Computed values

[PBEsol] Fe2CoMnB4 (space group Pm): mean distance from the Mn site to its 7 nearest neighbours = 2.139 Å
[PBE] MnCoNi2B4 (space group Pm): mean distance from the Mn site to its 7 nearest neighbours = 2.123 Å